Calculated properties

With r2SCAN with HSE06 band edges, we obtain for a Pt_Ta center in Aurivillius-phase strontium bismuth tantalate (#36) (remark: a lower state may be missing; a further charge may be stable) a minimum stable charge state of -3 e.

With r2SCAN-D4//rev-vdW-DF2, we obtain for the sublimation 1/2 Y2(C2H12B2N)6(s) → YB6C6H36N3(g) (C2H12B2N has SMILES [BH3-][N+]([BH3-])(C)C) (molecular crystal, Pna2₁ (No. 33), 4 formula units per cell) (remark: the same calculation in rev-vdW-DF2 missed its lab check on differences between like compounds) a static energy of sublimation ΔE_sub, phonons and molecular vibrations excluded of 101.3 kJ mol⁻¹ and a ΔH_sub(298 K) estimated as ΔE_static − 2RT of 96.3 kJ mol⁻¹.

With r2SCAN meta-GGA, we obtain for a Zn atom (bonded to 3 O; to 4 O without the defect; 1.58 Å from the defect) at an O vacancy (charge 0; the missing O was bonded to 1 Ga and 2 Zn; nearest metals Zn at 1.6 Å, Zn at 1.6 Å, Ga at 1.6 Å, Zn at 3.3 Å and Zn at 3.4 Å) in amorphous GaZnO_x (Ga/Zn = 1/2) (remark: not checked against measurements; a learned potential made the glass; with the core hole its sign may differ) a Zn 1s BE shift (initial state only) vs. mean Zn BE of the defect-free film of 0.55 eV and a defect-induced initial-state shift in the Zn 1s binding energy of the same atom of 0.91 eV.

With rev-vdW-DF2, we obtain for the reaction Al(CH3)2Cl* → Al(CH3)2* + Cl* on Al-terminated θ-CuAl2(001) precovered with 2.2 dmap per nm² (1.83 nm² cell, dmap: 1-dimethylamino-2-propoxide) (remark: this method missed its lab check on clean surfaces' barriers; the surface itself rearranges; getting through the layer probably has a higher barrier) an activation barrier relative to the adsorbed reactant of 0.44 eV and an apparent activation barrier, referenced to the gas-phase reactant of -0.90 eV.

Calculations on the Mg_Al–Ga_Al pair in wurtzite aluminum nitride (charge 0, spin 1/2, about Cs symmetry, nucleus: Mg with 4 N at 1.99 to 2.24 Å, part of the defect, 2.24 Å from the atom with the most spin) with r2SCAN on HSE06 geometries (remark: the isotropic part lacks core polarization) yield an A_iso(²⁵Mg) of 6.60 MHz and an axial component b of the ²⁵Mg hyperfine tensor (A∥ = A_iso + 2b) of -1.49 MHz.

With r2SCAN+rVV10, we obtain for a 6-atom Pd cluster on α-cristobalite SiO2(101) with 2.4 OSiMe3 and 2.4 OH per nm² (lowest form found, unreacted with the surface) (remark: this method missed its lab check; may include a change of the surface itself; an atom lies within the surface) an average energy per atom needed to remove all atoms of the cluster from the surface to vacuum as free atoms of 2.61 eV.

With DFT (PBEsol), we obtain for the band of the symmetric Mo-O stretch of O bonded to Hf and Mo (one mode per cell) at the reacting site after the step O-H* + MoO2Cl2 → O-MoO2Cl* + HCl on hydroxyl-terminated monoclinic HfO₂(1̄11) with 2.3 terminal and 2.3 bridged OH per nm² (1.3 nm² per periodic cell) (remark: such values missed their lab check in r2SCAN+rVV10; the product may have lower forms) a harmonic normal-mode frequency of 863 cm^-1.

With a mean-field microkinetic model on rev-vdW-DF2 (worse than guessing on published processes), we obtain for NiAl thermal ALD (Ni(CO)₄/purge/Al(N(CH₃)₂)3/purge/H₂/purge) on the Al-terminated (100) surface of NiAl (doses: 10 Pa for 2 s then 100 Pa for 10 s then 100 Pa for 10 s, with 5 s purges) (remark: this model missed its lab check; growth from the precursor alone may be false; the model has no sink for the precursor's carbon, so any that stays limits growth; saturation is unsure, as dense layers rebuild the surface; by-products leave only because the model's crowding weakens their binding; unlimited, CVD-like growth from an endless supply of gas, off the film's composition, with solid C favoured; the co-reactant alone keeps depositing its own metal; not yet steady) a net Al GPC at 200 °C of 5.5 atoms/nm² and a net Ni GPC at 200 °C of 3.7 atoms/nm².

Calculations on a substitutional vanadium impurity at the In site in cubic indium oxide (charge 0, spin 1, on the In site with 6 O at a mean 2.19 Å, about C2 symmetry, nucleus: In with 6 O at 2.12 to 2.25 Å, 3.82 Å from the atom with the most spin, mean of 2 alike) with PBEsol on HSE06 geometries (remark: rough, as it's sensitive to the k-mesh; the isotropic part lacks core polarization) yield a ¹¹⁵In isotropic hyperfine constant of 12.8 MHz and a b(¹¹⁵In) (A∥ = a + 2b) of 0.33 MHz.

Calculations on Ni on Ga's site in Ga3AlP4 (P-43m) (an ordered alloy) with DD-RSH-CAM (remark: this method missed its lab check on levels) yield a full width at half maximum of the emission band at 300 K for electron capture at charge 0 of 0.22 eV.

With transition-state theory with Eckart tunneling on ωB97M-V//ωB97X-D3(BJ), we obtain for the reaction of Al(CH₃)₂Cl with Si₂Cl₆ to form Al(SiCl₃)(CH₃)₂ and SiCl₄ in the gas phase (remark: not checked against measurements) a log10 of the bimolecular rate constant in cm³/(molecule·s) at 100 °C (high-pressure limit) of -35.3, a log10 of the bimolecular rate constant in cm³/(molecule·s) at 200 °C (high-pressure limit) of -31.1, a log10 of the bimolecular rate constant in cm³/(molecule·s) at 300 °C (high-pressure limit) of -28.3 and a log10 of the bimolecular rate constant in cm³/(molecule·s) at 400 °C (high-pressure limit) of -26.3.

With r2SCAN meta-GGA, we obtain for titanium disilicide (TiSi₂) (#63) (C49 phase (a < c < b setting), uniaxial tensile stress along [100], all other stress components relaxed) a bond length d of the most stretched Si–Si pair at a tensile strain of 0% of 2.507 angstrom, a bond length d of the most stretched Si–Si pair at a tensile strain of 1% of 2.516 angstrom, a bond length d of the most stretched Si–Si pair at a tensile strain of 2.5% of 2.530 angstrom, a bond length d of the most stretched Si–Si pair at a tensile strain of 5% of 2.554 angstrom, a bond length d of the most stretched Si–Si pair at a tensile strain of 7.5% of 2.578 angstrom and a bond length d of the most stretched Si–Si pair at a tensile strain of 10% of 2.603 angstrom.